Calculated properties

## LuSnSbO6 in P312
SevenNet-0 (machine-learned potential) results
bulk modulus B: 136 GPa

## ScAuOSe in Cmme
PBEsol results
bulk modulus B: 102 GPa

## Cd2MgBeS2Se2 in Pm
PET-OMat-S (machine-learned potential) results
bulk modulus B: 53 GPa

## TaRh2Zn in P4/mmm
vdW-DF2 results
bulk modulus B: 142 GPa

## NbPt2 in I4/mmm
MACE-MPA-0 (machine-learned potential) results
bulk modulus B: 244 GPa

## Y2ScAg3O6 in C2/m
MACE-MPA-0 (machine-learned potential) results
bulk modulus B: 99 GPa

## NiGe2 (nickel digermanide) in Pnnm
PBEsol results
bulk modulus B: 123 GPa

## ZrGeO4 (zirconium orthogermanate) in I41/amd
optPBE-vdW results
bulk modulus B: 190 GPa
measured: ZrGeO4 (I41/a): bulk modulus = 238 GPa

## YSc5Se3S3 in Cm
PET-OMat-S (machine-learned potential) results
bulk modulus B: 87 GPa

## Pd2Cd3 in P-3m1
HSE06 results
bulk modulus B: 86 GPa

## Hg5SSe4 in I-4
PBEsol results
bulk modulus B: 53 GPa

## ordered Hf0.5Zr0.5B2 in P6/mmm
PET-OMAD-S (machine-learned potential) results
bulk modulus B: 222 GPa